Calculated properties

With r²SCAN+D3(BJ), we obtain for a sheet of Hf₃S₅Se in Cm, monoclinic (1 layer) an electron affinity (EA) of 5.0 eV.
With PBE+D3(BJ), we obtain for Hf₂Se₃Te in P3m1, trigonal a density of states N(E) averaged over approximately E_F ± 0.4 eV of 0.174 states/eV per atom.
With SevenNet-l3i5 (machine-learned potential), we obtain for the (001) surface of Fe2CoPt in Cmcm (6.1 Å film) a specific surface energy of 2.2 J/m^2.
With LDA, we obtain for the (100) Al₅P₄As surface in I4̄, tetragonal (13.2 Å film) a valence band maximum below the vacuum level of 5.0 eV.
Calculations on Be₁₂Pt in I4/mmm, tetragonal with PW91 yield a density of states N(E) averaged over approximately E_F ± 0.4 eV of 0.152 states/eV per atom.
Calculations on a copper-for-cobalt substitution in RuCoPtNi in P4mm, tetragonal (25% Cu) with revPBE yield a spin polarization around the Fermi energy of -9.95 %.
With PBE+D3(BJ), we obtain for a sheet of copper(I) iodide in P3m1, trigonal (2 layers) an average nearest-neighbor distance ⟨d_NN⟩ of 2.594 Å, a vertical distance between the top and bottom atoms of 10.97 Å and an average layer spacing d_avg of 7.118 Å.
With PBEsol, we obtain for the (100) Cu₂As surface in P4/nmm, tetragonal (3.8 Å film) a workfunction of 5.0 eV.
Calculations on the (100) surface of MgCd3HgTe5 in Imm2 (7.0 Å film) with LDA (remark: doubtful: it includes the strain energy of another functional's geometry) yield a specific surface energy of 0.4 J/m^2.
With PBE+D4, we obtain for the (010) Ca₂GaSb surface in Amm2, orthorhombic (4.6 Å film) a density of states N(E) averaged over approximately E_F ± 0.2 eV of 0.918 states/eV per atom.
Calculations on Zr2Sn3S5Se5 in P3m1 with PET-OMat-S+D3(BJ) (machine-learned potential) yield a cell volume per atom of 24 Å³/atom.
Calculations on the (112̄0) FeCoSi₄ surface in R3̄m, rhombohedral (5.7 Å film) with PBEsol (remark: doubtful) yield a workfunction of 4.9 eV.
Calculations on a vanadium-for-niobium substitution in NbWS₄ in P6̄m2, hexagonal (1 in 4) with r2SCAN yield a density of states N(E) averaged over approximately E_F ± 0.4 eV of 0.222 states/eV per atom, a spin polarization around the Fermi energy of -8.87 % and a largest atomic spin magnetic moment of 1.160 μB.
Calculations on YScInGaN₄ in P2/m, monoclinic with WC (remark: doubtful: it includes the strain energy of another functional's geometry) yield an energy of mixing ΔE_mix (reference states: YScIn₂N₄ and YScGa₂N₄, both in space group P2/m) of 53.27 meV atom⁻¹.
With PBEsol0, we obtain for a nickel-for-lithium substitution in chalcopyrite lithium indium telluride (1 in 8) (remark: doubtful) a computed widest DOS gap near the Fermi level E_F of 2.283 eV and a computed energy separation between the highest filled and lowest empty states of 2.283 eV. As measured, undoped LiInTe2 (chalcopyrite, I-42d) has a band gap of 1.46 eV.
With PBEsol, we obtain for the (112̄0) In₃NPAs surface in P3m1, trigonal (4.0 Å film) a valence band maximum below the vacuum level of 5.4 eV.
Calculations on the (112̄0) SnSi₅ surface in P3m1, trigonal (4.0 Å film, hydrogen-capped) with revPBE yield a valence band maximum below the vacuum level of 5.0 eV.
With r²SCAN+D3(BJ)-ATM, we obtain for H substituting for O in α-SnO in P4/nmm (under -0.75% of biaxial strain in the (001) plane, 12.5% H) a density of states N(E) averaged over approximately E_F ± 0.4 eV of 0.171 states/eV per atom.
Calculations on Ta₂NbAl₉ in C2/m, monoclinic with PBE (remark: doubtful: it includes the strain energy of another functional's geometry) yield a heat of formation of -0.3 eV atom⁻¹.
Calculations on an indium-for-gallium substitution in SrGaAl₂Si in P3̄m1, trigonal (1 in 8) with MACE-MPA-0 (machine-learned potential) yield a substitutional energy of 0.5 eV.
Calculations on a neutral molybdenum antisite on the tungsten site in WMoSe₄ in C2/m, monoclinic (24-atom cell, from the pure elements) with revTPSS (remark: doubtful: it includes the strain energy of another functional's geometry) yield a formation energy E_f of -0.4 eV.
Calculations on a silver-for-tin substitution (site 3 of 3) in CuSn₃O₄ in P4mm, tetragonal (1 in 12) with rev-vdW-DF2 yield a cell parameter a of 3.854 Å, a lattice parameter c of 8.699 Å, a mean dopant–neighbour distance over the 4 closest atoms of 2.465 Å and a volume change per atom of -3.058 %.
Calculations on the (110) surface of Co in Fm-3m (11.2 Å film) with PBE yield an average nearest-neighbor distance ⟨d_NN⟩ of 2.414 Å, a film thickness (nucleus to nucleus) of 9.701 Å and a separation of the closest pair of atoms of 2.363 Å.
With rSCAN, we obtain for a bismuth-for-tin substitution in SnSiC₂ in P6₃mc, hexagonal (12.5% Bi) (remark: doubtful) a net spin magnetic moment per cell of 0.939 μB.